{"formula": "amorphous Al2O3 with 7.2 OH/nm²", "case": "bis(cyclopentadienyl)dihydridomolybdenum adsorbed on a full inhibitor layer of aniline (bound by aniline + OH* → C6H6N* + H2O; 4.5 per nm²), less one molecule per cell,, 1.11 nm² cell, gas at 10 Pa", "xc": "transition-state theory on r2SCAN+rVV10", "remark": "not checked against measurements; one patch of a glass that a learned potential made; the slab has a lower form; with estimated vibrations", "log10 of the equilibrium fractional coverage by the intact molecule, ignoring reactions (250 °C)": -7.4}